First-principles data

formula & symmetry & theory & formation energy [eV/atom] \\
\hline
Sc2Al4O9 & P-3c1 & r2SCAN & -3.38 \\